Simulation summary

PET-OMat-S (machine-learned potential) gives lonsdaleite germanium (+3.6% (10-10) biaxial strain) an energy relative to the unstrained cell of 22.59 meV/atom and a mean in-plane stress, positive in tension of 4.064 GPa.
PET-MAD-S 1.6 (machine-learned potential) gives CdTlAg4La2 in #123 (+3.6% shear deformation between [001] and [110]) an energy relative to the unstrained cell of 1.257 meV/atom and a shear stress of 0.460 GPa.
GFN1-xTB (tight binding) predicts that Bi3Se4 in #166 (uniaxial [11-20] strain of +1.6%, laterally clamped) has an energy relative to the unstrained cell of 0.807 meV/atom and a uniaxial stress, positive in tension of 0.854 GPa.
PBEsol predicts that a 2D slab of GaS (gallium(II) sulfide) (+3.6% in-plane biaxial strain) has an energy relative to the unstrained cell of 21.60 meV/atom and a mean in-plane stress, positive in tension of 3.241 N/m.
r²SCAN gives GeSi2 in #164 (+3.6% (0001) biaxial strain) an energy relative to the unstrained cell of 34.02 meV/atom and a mean in-plane stress, positive in tension of 6.730 GPa.
SevenNet-l3i5 (machine-learned potential) gives PdAu3 in C2/m (+2.4% biaxial strain in the (100) plane) an energy relative to the unstrained cell of 8.051 meV/atom and a mean in-plane stress, positive in tension of 2.942 GPa.
PET-OMAD-S (machine-learned potential) gives TaNbAsP in Pmm2 (+0.8% uniaxial strain along [010]) an energy relative to the unstrained cell of 0.544 meV/atom and a uniaxial stress, positive in tension of 1.376 GPa.
PBE+D3(BJ) predicts that ordered Hf0.5Zr0.5Se2 in #164 (+2% (0001) biaxial strain) has an energy relative to the unstrained cell of 7.431 meV/atom and a mean in-plane stress, positive in tension of 2.515 GPa.
PET-OMat-S (machine-learned potential) gives Sn2CuAgNi4 in #166 (+1.6% (0001) biaxial strain) an energy relative to the unstrained cell of 5.833 meV/atom and a mean in-plane stress, positive in tension of 4.076 GPa.
LAK predicts that Bi2ZnO6 in #136 (+3% (001) biaxial strain) has an energy relative to the unstrained cell of 13.61 meV/atom and a mean in-plane stress, positive in tension of 5.510 GPa.
PBE predicts that theta-alumina in #12 (+2% (001) biaxial strain) (remark: doubtful) has an energy relative to the unstrained cell of 9.037 meV/atom.
rev-vdW-DF2 predicts that 2H-molybdenum ditelluride (uniaxial [11-20] strain of +2%, laterally clamped) has an energy relative to the unstrained cell of 3.567 meV/atom and a uniaxial stress, positive in tension of 2.296 GPa.